When an ordered monolayer of the sulfonic acid C4H10O3S (R-SO3H → RSO3* + ½ H2, R = butyl) on unmodified rhodium (111) (4.6 molecules per square nanometre, with 2 in the computational cell) is calculated with optB88-vdW on rev-vdW-DF2 geometries (remark: not checked against measurements), the reaction energy per molecule (from the uncoated surface and the gas, negative if favourable) is -1.65 eV.
We ran rev-vdW-DF2 on an ordered monolayer of the thiol C4H10S (R-SH → RS* + ½ H2, R = butyl) on unmodified aluminum (111) (4.84 molecules per square nanometre, with 1 in the computational cell) (remark: not checked against measurements; a thicker slab binds a little more weakly) and found that its reaction energy per molecule (from the uncoated surface and the gas, negative if favourable) is -1.42 eV and its reaction energy per area (from the uncoated surface and the gas, negative if favourable) is -6.9 eV/nm².
When an ordered monolayer of the alcohol C10H5F17O (R-OH → RO* + ½ H2, R = 1H,1H,2H,2H-perfluorodecyl) on unmodified molybdenum (110) (2.38 molecules per square nanometre, with 1 in the computational cell) is calculated with optB88-vdW on rev-vdW-DF2 geometries (remark: not checked against measurements), the reaction energy per molecule (from the uncoated surface and the gas, negative if favourable) is -2.85 eV.
We ran optB88-vdW on rev-vdW-DF2 geometries on an ordered monolayer of the alcohol C4H10O (R-OH → RO* + ½ H2, R = butyl) on unmodified platinum (111) (4.28 molecules per square nanometre, with 2 in the computational cell) (remark: not checked against measurements) and found that its reaction energy per molecule (from the uncoated surface and the gas, negative if favourable) is -0.04 eV.